Computed values

With HSE06, we obtain for Pt on a lattice site complexed with Ge on a lattice site in diamond cubic Si (space group Fd-3m, no. 227) (total magnetic moment 0 μB for q = 0 and 1 μB for q = -1) (remark: the spin is unsure; the pair isn't bound at some charges; the carrier changes its orbital on the way; such barriers missed their lab check, and real ones can be far lower) a non-radiative electron-capture barrier by Marcus theory, starting from charge state 0 of 0.01 eV.

Calculations on an O atom (bonded to 4 Zn; 2.64 Å from the defect) at an O vacancy with one H 2.6 Å away (charge -1; as H on metal; the missing O was bonded to 4 Zn; the metals nearest to the vacant site are Zn at 1.5 Å, Zn at 1.6 Å, Zn at 1.8 Å, Zn at 2.1 Å and Zn at 3.5 Å) in amorphous gallium-zinc oxide (1:2 Ga:Zn) with r²SCAN (remark: not checked against measurements; a learned potential made the glass; metals trap two of the electrons, and in HSE06 such forms are almost never as stable as charge +1; without the cell's charged background, about 0.2 eV higher per unit of positive charge; with the core hole its sign may differ) yield an initial-state O 1s binding energy relative to the average for oxygen in the defect-free film of 0.04 eV and an O 1s BE shift (initial state only, same atom, defective minus pristine) of -0.06 eV.